With r²SCAN, we obtain for P_{Rh}^0 in rhodium triphosphide (Im-3, #204) (cell size N_atoms = 32) a mean outward displacement of first-shell atoms from the defect site of 0.086 angstrom and a largest displacement of a host atom of 0.112 angstrom.